According to HSE06 + transition-state theory with a kT/h prefactor, a Si dangling bond (backed by two Si and one Ge, a model of the Pb1 centre) near the interface of SiO2 on Si0.5Ge0.5(001) strained to Si (1.0 Å into the Si0.5Ge0.5 from interface 1, total charge 0, reaction: Si-H → bare Si + H on a nearby anion) (remark: one path at one site in one model; this method missed its lab check) has a log10 of the ZPE-corrected forward rate constant in s⁻¹ at 125 °C of -20.8 and a log10 of the ZPE-corrected forward rate constant in s⁻¹ at 400 °C of -6.8.

At the RPBE + transition-state theory with a kT/h prefactor level, an O vacancy near the interface of SiO2 on 4H-SiC(11-20) (1.2 Å into the amorphous SiO2 from interface 1, total charge 0, reaction: Si-Si + H2 → Si-H + H-Si) (remark: one path at one site in one model; not checked against measurements) shows a log10 of the ZPE-corrected forward rate constant in s⁻¹ at 125 °C of -6.8, a log10 of the ZPE-corrected forward rate constant in s⁻¹ at 400 °C of 1.5, a base-10 logarithm of the reverse rate constant (s⁻¹) including zero-point energy at 125 °C of -12.2 and a base-10 logarithm of the reverse rate constant (s⁻¹) including zero-point energy at 400 °C of -1.7.

At the HSE06 + transition-state theory with a kT/h prefactor level, an O vacancy in the interface region of SiO2 on Si(001), model 3 (0.1 Å into the amorphous SiO2 from interface 1, total charge 0, reaction: Si-Si + NH3 → Si-NH2 + H-Si) (remark: one path at one site in one model; the bonds that change differ from those named; may include a change elsewhere in the stack; not checked against measurements) shows a log10 of the ZPE-corrected forward rate constant in s⁻¹ at 125 °C of -7.6, a log10 of the ZPE-corrected forward rate constant in s⁻¹ at 400 °C of 1.0, a base-10 logarithm of the reverse rate constant (s⁻¹) including zero-point energy at 125 °C of -13.8 and a base-10 logarithm of the reverse rate constant (s⁻¹) including zero-point energy at 400 °C of -2.7.

At the RPBE + transition-state theory with a kT/h prefactor level, an unsaturated bond on a Ga atom bonded to three N atoms, close to the interface of SiO2 on the polar faces of GaN (0.7 Å into the GaN from interface 1, the Ga face, (0001), of GaN against SiO2, total charge 0, reaction: Ga• + H2S → Ga-SH + H) (remark: one path at one site in one model; a route with other bond changes is lower; the released atom ends up bonded, not free; more than one step, with one saddle converged; not checked against measurements) shows a log10 of the ZPE-corrected forward rate constant in s⁻¹ at 125 °C of -5.5, a log10 of the ZPE-corrected forward rate constant in s⁻¹ at 400 °C of 2.2, a base-10 logarithm of the reverse rate constant (s⁻¹) including zero-point energy at 125 °C of 4.1 and a base-10 logarithm of the reverse rate constant (s⁻¹) including zero-point energy at 400 °C of 7.9.

According to HISS + transition-state theory with a kT/h prefactor, the •Si≡Si3 defect near the HfSiO4/Si(001) interface (0.6 Å into the Si from interface 1, the upper (001) face of Si against HfSiO4, total charge 0, reaction: Si-H + HCl → Si-Cl + H2) (remark: one path at one site in one model; not checked against measurements) has a log10 of the ZPE-corrected forward rate constant in s⁻¹ at 125 °C of 7.0, a log10 of the ZPE-corrected forward rate constant in s⁻¹ at 400 °C of 9.6, a base-10 logarithm of the reverse rate constant (s⁻¹) including zero-point energy at 125 °C of -3.1 and a base-10 logarithm of the reverse rate constant (s⁻¹) including zero-point energy at 400 °C of 3.6.

At the HISS + transition-state theory with a kT/h prefactor level, a near-interface Ge dangling bond backed by three O, GeO2 on Ge(001) (3.7 Å into the amorphous GeO2 from interface 2, total charge 0, reaction: Ge-Cl + H2O → Ge-OH + HCl) (remark: one path at one site in one model; not checked against measurements) shows a log10 of the ZPE-corrected forward rate constant in s⁻¹ at 125 °C of 5.4, a log10 of the ZPE-corrected forward rate constant in s⁻¹ at 400 °C of 8.7, a base-10 logarithm of the reverse rate constant (s⁻¹) including zero-point energy at 125 °C of -1.3 and a base-10 logarithm of the reverse rate constant (s⁻¹) including zero-point energy at 400 °C of 4.7.

According to RPBE + transition-state theory with a kT/h prefactor, a regular Hf-O bond near the interface of orthorhombic HfO2(100) on amorphous SiO2 (0.6 Å into the orthorhombic HfO2 from interface 1, total charge 0, reaction: Hf-O + HF → Hf-F + H-O) (remark: one path at one site in one model; not checked against measurements) has a log10 of the ZPE-corrected forward rate constant in s⁻¹ at 125 °C of 5.3, a log10 of the ZPE-corrected forward rate constant in s⁻¹ at 400 °C of 8.7, a base-10 logarithm of the reverse rate constant (s⁻¹) including zero-point energy at 125 °C of 9.4 and a base-10 logarithm of the reverse rate constant (s⁻¹) including zero-point energy at 400 °C of 11.1.

According to r²SCAN + transition-state theory with a kT/h prefactor, a near-interface As dangling-bond trap with Al, Ga and In back bonds (one of each) for Al2O3 on As-terminated In0.5Ga0.5As(001) (1.0 Å into the In0.5Ga0.5As from interface 2, the lower As-terminated (001) face of In0.5Ga0.5As against Al2O3, total charge 0, reaction: As-H + NH3 → As-NH2 + H2) (remark: one path at one site in one model; not checked against measurements) has a log10 of the ZPE-corrected forward rate constant in s⁻¹ at 125 °C of -15.3, a log10 of the ZPE-corrected forward rate constant in s⁻¹ at 400 °C of -3.5, a base-10 logarithm of the reverse rate constant (s⁻¹) including zero-point energy at 125 °C of 0.3 and a base-10 logarithm of the reverse rate constant (s⁻¹) including zero-point energy at 400 °C of 5.7.

At the HSE06 + transition-state theory with a kT/h prefactor level, normal Al-O bond near the interface of a-Al2O3 on a-SiO2 (0.1 Å into the amorphous Al2O3 from interface 2, total charge 0, reaction: Al-O + H2 → Al-H + H-O) (remark: one path at one site in one model; the bonds that change differ from those named; more than one step, with one saddle converged; not checked against measurements) shows a log10 of the ZPE-corrected forward rate constant in s⁻¹ at 125 °C of -10.6, a log10 of the ZPE-corrected forward rate constant in s⁻¹ at 400 °C of -0.8, a base-10 logarithm of the reverse rate constant (s⁻¹) including zero-point energy at 125 °C of -0.3 and a base-10 logarithm of the reverse rate constant (s⁻¹) including zero-point energy at 400 °C of 5.3.

According to HSE06 + transition-state theory with a kT/h prefactor, oxygen vacancy (V_O) close to the interface between amorphous La2O3 and amorphous SiO2 (5.9 Å into the amorphous SiO2 from interface 1, total charge 0, reaction: Si-Si + HF → Si-F + H-Si) (remark: one path at one site in one model; an end point may not be fully relaxed; not checked against measurements) has a log10 of the ZPE-corrected forward rate constant in s⁻¹ at 125 °C of 1.6, a log10 of the ZPE-corrected forward rate constant in s⁻¹ at 400 °C of 6.5, a base-10 logarithm of the reverse rate constant (s⁻¹) including zero-point energy at 125 °C of -19.9 and a base-10 logarithm of the reverse rate constant (s⁻¹) including zero-point energy at 400 °C of -6.3.

At the HISS + transition-state theory with a kT/h prefactor level, a regular Si-O bond near the HfO2/Si(001) interface (0.4 Å into the Si from interface 1, the upper (001) face of Si against HfO2, total charge 0, reaction: Si-O + H2O → Si-OH + H-O) (remark: one path at one site in one model; the bonds that change differ from those named; not checked against measurements) shows a log10 of the ZPE-corrected forward rate constant in s⁻¹ at 125 °C of -6.2, a log10 of the ZPE-corrected forward rate constant in s⁻¹ at 400 °C of 1.8, a base-10 logarithm of the reverse rate constant (s⁻¹) including zero-point energy at 125 °C of 2.6 and a base-10 logarithm of the reverse rate constant (s⁻¹) including zero-point energy at 400 °C of 7.1.

According to r²SCAN + transition-state theory with a kT/h prefactor, C dangling-bond defect with three C back-bonds near the SiO2/diamond(111) interface (0.7 Å into the diamond from interface 1, total charge 0, reaction: C• + H2O → C-OH + H) (remark: one path at one site in one model; an end point may not be fully relaxed; not checked against measurements) has a log10 of the ZPE-corrected forward rate constant in s⁻¹ at 125 °C of -24.8, a log10 of the ZPE-corrected forward rate constant in s⁻¹ at 400 °C of -9.2, a base-10 logarithm of the reverse rate constant (s⁻¹) including zero-point energy at 125 °C of 4.6 and a base-10 logarithm of the reverse rate constant (s⁻¹) including zero-point energy at 400 °C of 8.2.

At the r²SCAN + transition-state theory with a kT/h prefactor level, a Ge dangling bond (backed by three Ge) near the interface of HfO2 on Ge(001) (0.7 Å into the Ge from interface 2, the lower (001) face of Ge against HfO2, total charge -1, reaction: Ge-H + H in a bond of the channel → bare Ge + H2) (remark: one path at one site in one model; the bonds that change differ from those named; not checked against measurements) shows a log10 of the ZPE-corrected forward rate constant in s⁻¹ at 125 °C of 5.3, a log10 of the ZPE-corrected forward rate constant in s⁻¹ at 400 °C of 8.6, a base-10 logarithm of the reverse rate constant (s⁻¹) including zero-point energy at 125 °C of -5.8 and a base-10 logarithm of the reverse rate constant (s⁻¹) including zero-point energy at 400 °C of 2.1.

According to r²SCAN + transition-state theory with a kT/h prefactor, a normal Al-O bond in the near-interface region of Al2SiO5 on GaN(0001) (1.1 Å into the amorphous Al2SiO5 from interface 2, the N face, (000-1), of GaN against Al2SiO5, total charge 0, reaction: Al-O + H2 → Al-H + H-O) (remark: one path at one site in one model; the bonds that change differ from those named; not checked against measurements) has a log10 of the ZPE-corrected forward rate constant in s⁻¹ at 125 °C of -3.9 and a log10 of the ZPE-corrected forward rate constant in s⁻¹ at 400 °C of 3.2.

According to HSE06+D3(BJ) + transition-state theory with a kT/h prefactor, a vacant O site near the amorphous Al2O3/monolayer MoS2 interface (2.1 Å into the amorphous Al2O3 from interface 1, total charge +1, reaction: H in the O vacancy → the vacancy + H on a nearby anion) (remark: one path at one site in one model; an end point may not be fully relaxed; may include a change elsewhere in the stack; not checked against measurements) has a log10 of the ZPE-corrected forward rate constant in s⁻¹ at 125 °C of -15.9, a log10 of the ZPE-corrected forward rate constant in s⁻¹ at 400 °C of -3.9, a base-10 logarithm of the reverse rate constant (s⁻¹) including zero-point energy at 125 °C of -4.7 and a base-10 logarithm of the reverse rate constant (s⁻¹) including zero-point energy at 400 °C of 2.7.

At the r²SCAN + transition-state theory with a kT/h prefactor level, a Si DB backed by three O atoms near the Si0.75Ge0.25(001)/SiO2 interface, Si0.75Ge0.25 strained to Si (3.6 Å into the amorphous SiO2 from interface 2, total charge 0, reaction: Si-H + H2S → Si-SH + H2) (remark: one path at one site in one model; not checked against measurements) shows a log10 of the ZPE-corrected forward rate constant in s⁻¹ at 125 °C of -7.5 and a log10 of the ZPE-corrected forward rate constant in s⁻¹ at 400 °C of 1.1.